Computed values

pristine Co(0001), surface Co atom (bonded to 9 Co, and to Al of the adsorbate; level with the adsorbate-free surface's top heavy atom; one of 3 alike) beside the adsorbed product of the step AlMe3 → AlMe2* + Me*, coverage 1.19 × 10¹⁴ cm⁻² by r²SCAN ΔSCF on r²SCAN+rVV10 geometries (remark: its lab check passed, but had no case like this; its calibration, in a metal, may not carry over; the product may have lower forms; about the mean of a spin-split line) -> Co 2p3/2 core-level binding energy (CLBE, Fermi-level reference, aligned to one measured peak) 778.35 eV